[r²SCAN] P_In near the pseudomorphic In0.5Ga0.5As/InP(001) heterointerface, 3.8 Å deep in InP, measured from interface 1, 4-fold coordinated by P (remark: one site in one model; shallow levels aren't counted): defect charge q stable over the whole In0.5Ga0.5As bandgap = 2 e
[r²SCAN] As dangling bond (backed by one As, one Ga and one In) with added Br near the interface of Al2O3 on As-terminated In0.5Ga0.5As(001), 0.9 Å into the In0.5Ga0.5As from its upper (001) interface with Al2O3, arsenic-terminated (interface 1) (remark: one site in one model; shallow levels aren't counted; a lower structure may be missing; the passivant also bonds to other atoms): defect charge q stable over the whole In0.5Ga0.5As bandgap = 0.00 e